Within PBEsol, Hf2TiCrN4 (Pmm2) (+1.6% biaxial strain in the (100) plane) (remark: doubtful: the k-mesh, or the interpolation on it, may be too coarse) is found to have a net magnetic moment of 0.25 μB per atom. Within r²SCAN, AlRuCo7Ta3 (P3m1) is found to have a net magnetic moment of 1.00 μB per atom. Within HSE06+D3(BJ), Sn3VSe8 (P-3m1) (-0.75% (0001) biaxial strain) is found to have a net magnetic moment of 0.08 μB per atom. Within HSE06, NdScSb (I4/mmm) is found to have a net magnetic moment of 1.63 μB per atom. Fe2As2N3Br3 (P1) (on the lattice of Fe2P2N3Br3) was studied in MS0, where its net magnetic moment equals 0.00 μB per atom. MnSiN2 (R-3m) (lattice fixed to that of MnCN2) was studied in r²SCAN, where its net magnetic moment equals 0.00 μB per atom. In2Co (Fm-3m) (lattice fixed to that of PdIn2) was studied in PBEsol, where its net magnetic moment equals 0.00 μB per atom. Within r²SCAN-L, Ba2FePbO6 (Fm-3m) (remark: not the ground state) is found to have a net magnetic moment of 0.33 μB per atom.